Mg4GaSn [P4/mmm], (101) surface, 15.2 Å film
functional: DFT (PBEsol)
surface energy per unit area: 0.61 J/m2

Ca2Ir2RuAu [C2/m]
functional: DFT (PBEsol)
average volume per atom: 18.0 Å3/atom

Ca2PtAs2, thin film exposing the (001) face, ~10 Å thick, indexed on the ordered crystal's axes, outermost As replaced by P
functional: hybrid DFT (HSE06)
D(E) averaged from about 0.2 eV below to about 0.2 eV above EF: 0.407 states/eV per atom

SrZn3 [Pmmn]
functional: DFT (PBEsol)
ΔEf: -0.19 eV per atom

InAl3P4 [P-4m2]
functional: DD-RSH-CAM
calculated widest band gap in the vicinity of the Fermi level: 2.200 eV
calculated E_gap (HOMO-LUMO): 2.200 eV

Fe5Si [P4/mmm], (101) slab, 10.6 Å thick film
functional: hybrid DFT (HSE06)
work function φ: 3.69 eV

PtPS [P2_13]
functional: DFT (r2SCAN)
ΔEf: -0.52 eV per atom

hcp ruthenium, As_{Ru} defect, 1/36 substitution
functional: DFT (PBEsol)
substitution energy: 0.71 eV

La2Ni3Zn5 [P-4m2], neutral Ni_{i} defect, 30-atom simulation cell, with respect to the elemental phases
functional: r²SCAN+rVV10
E_f: 0.25 eV

Na3Ba2SrAsSb2 [Amm2]
functional: DFT (r2SCAN)
directional harmonic mean hole mass ⟨1/mh*⟩⁻¹: 0.307 m0
mixing energy relative to Na3Ba3AsSb2 and Na3Sr3AsSb2 in the P-62m structure: 1.474 meV per atom

TaIr3 [R-3m]
functional: r²SCAN+SOC
D(E) averaged from about 0.4 eV below to about 0.4 eV above EF: 0.374 states/eV per atom

diamond cubic Si [Fd-3m], F substituting for Si, 1 in 32
functional: DFT (r2SCAN)
lattice constant a: 5.423 Å
average distance from the impurity site to the 4 nearest atoms: 2.529 Å
volume change per atom: -1.004 %

CeY3S6 [P2_1/m], (010) slab, 3.9 Å thick film
functional: PBEsol+SOC
work function φ: 3.85 eV

VO2 [I41/amd]
functional: DFT (r2SCAN)
D(E) averaged from about 0.4 eV below to about 0.4 eV above EF: 0.485 states/eV per atom
spin polarisation in the vicinity of the Fermi level: 99.95 %
largest local magnetic moment (spin contribution): 1.127 Bohr magnetons

Ga6PAs5 [P-4m2], neutral Ga_{As} defect (site 3 of 3), 24-atom supercell
functional: hybrid DFT (HSE06)
remark: doubtful
calculated widest band gap in the vicinity of the Fermi level: 0.996 eV

BeZnS2 [Cm], (010) slab, 5.4 Å thick film
functional: hybrid DFT (HSE06)
conduction band minimum below the vacuum level: 3.47 eV

InBi4Se7 [P-3m1], neutral Vac_{Bi} defect (site 2 of 2), 36-atom simulation cell, with respect to the elemental phases
functional: HSE06+D3(BJ)
remark: doubtful: it includes the strain energy of another functional's geometry
E_f: 3.27 eV

PdNi3 [C2/m], (010) slab, 5.2 Å thick film
functional: DFT (PBEsol)
surface energy per unit area: 2.38 J/m2

CoAl5 [I4/mcm], neutral Al-on-Co antisite, 24-atom cell
functional: DFT (PBEsol)
D(E) averaged from about 0.4 eV below to about 0.4 eV above EF: 0.347 states/eV per atom

Hf2MnCo3 [P6_3/mmc], Nb_{Hf} defect, 1/12 substitution
functional: SOGGA
remark: not the ground state; doubtful: it includes the strain energy of another functional's geometry
substitution energy: 0.72 eV

CsKPdH2 [I4mm], neutral Vac_{H} defect (5-fold site), 25-atom supercell
functional: r²SCAN50
calculated widest band gap in the vicinity of the Fermi level: 2.842 eV
calculated E_gap (HOMO-LUMO): 2.842 eV
net spin magnetisation per cell: 1 Bohr magnetons
largest local magnetic moment (spin contribution): 0.183 Bohr magnetons

V2W [Fd-3m], Cr_{V} defect, 1/16 substitution
functional: DFT (PBEsol)
D(E) averaged from about 0.4 eV below to about 0.4 eV above EF: 0.764 states/eV per atom

TiSi2C3 [Cm], neutral Ti vacancy (site 2 of 2), 48-atom cell
functional: hybrid DFT (HSE06)
calculated widest band gap in the vicinity of the Fermi level: 1.331 eV
calculated E_gap (HOMO-LUMO): 1.331 eV

Sc3InAl2N6 [C2/m], neutral Sc vacancy (site 2 of 2), 36-atom cell
functional: DFT (r2SCAN)
remark: doubtful: the moment doesn't fit the electron count, so bands are partly filled on this k-mesh
net spin magnetisation per cell: 2.815 Bohr magnetons
largest local magnetic moment (spin contribution): 0.437 Bohr magnetons

TiMoC, (110) film, about 8 Å thick, with Hf for the outermost Ti
functional: hybrid DFT (HSE06)
calculated VBM–CBM gap: 0.00 eV

MnAuGa2 [Pmma]
functional: DFT (PBEsol)
magnetic moment: 0.57 μB/atom

MnB2GeO6 [R-3], Cd_{B} defect, 1/8 substitution
functional: r²SCAN+rVV10
net spin magnetisation per cell: 19 Bohr magnetons
largest local magnetic moment (spin contribution): 4.440 Bohr magnetons

ZrTi2Sn2Se10, Ga_{Sn} defect in a sheet, 1/6 substitution
functional: hybrid DFT (HSE06)
calculated widest band gap in the vicinity of the Fermi level: 0.759 eV
calculated E_gap (HOMO-LUMO): 0.000 eV

TaNb2Mo5 [I4/mmm], Hf_{Nb} defect, 1/8 substitution
functional: DFT (r2SCAN)
substitution energy: 0.31 eV

Ga4AlP3As2 [R3m], Cd substituting for Ga (site 1 of 4), 1 in 16
functional: hybrid DFT (HSE06)
calculated widest band gap in the vicinity of the Fermi level: 1.532 eV
calculated E_gap (HOMO-LUMO): 0.000 eV

BeGeN2 [Pna2_1], (100) slab, 7.7 Å thick film
functional: HISS
conduction band minimum below the vacuum level: 3.35 eV

Zr6MnIn2 [P-62m], neutral In_{Zr} defect (14-fold site), 27-atom supercell
functional: hybrid DFT (HSE06)
D(E) averaged from about 0.4 eV below to about 0.4 eV above EF: 0.785 states/eV per atom